DFT results

Compound  Space group  Case  Theory  E_vac − E_F [eV]
Ge2NiRu  P2_1  (100) facet, d_slab = 14.1 Å  DFT (LDA)  4.68
WReO4  -  sheet  rev-vdW-DF2  5.31